Simulation summary

## amorphous In-Ga-O with In:Ga = 1:5, Ga atom (with a share of the trapped electrons; neighbours O at 1.89, 1.92 and 2.09 Å; nearest metal In at 2.66 Å; 2.71 Å from the defect) at interstitial H (charge -1; as a hydroxyl; nearest metals Ga at 2.5 Å, In at 2.7 Å, Ga at 2.7 Å, Ga at 2.9 Å and Ga at 2.9 Å)
LAK on r2SCAN geometries results
remark: such values missed their lab check; a learned potential made the glass; metals trap two of the electrons, and in HSE06 such forms are almost never as stable as charge +1
⁷¹Ga QCC (C_Q): 20.7 MHz
η (EFG): 0.29

## amorphous Ga-Zn oxide (Ga:Zn = 5:1), Ga atom (bonded to 5 O; to 4 O without the defect; 3.84 Å from the defect) at an O vacancy holding one H (charge -1; as H on metal; the missing O was bonded to 2 Ga and 1 Zn; nearest metals Ga at 1.6 Å, Ga at 1.6 Å, Zn at 2.3 Å, Ga at 2.9 Å and Ga at 3.1 Å)
r²SCAN results
remark: such values missed their lab check; a learned potential made the glass; metals trap two of the electrons
⁷¹Ga QCC (C_Q): 11.2 MHz
η (EFG): 0.49

## amorphous phase of In-Ga-Zn-O with 1:4:1 cation stoichiometry, Ga atom (bonded to 5 O; 2.59 Å from the defect) at interstitial H (charge -1; as a hydroxyl; nearest metals Ga at 2.4 Å, Ga at 2.5 Å, Ga at 2.6 Å, Ga at 3.0 Å and In at 3.1 Å)
LAK on r2SCAN geometries results
remark: such values missed their lab check; a learned potential made the glass; metals trap two of the electrons, and in HSE06 such forms are almost never as stable as charge +1
⁷¹Ga QCC (C_Q): 27.7 MHz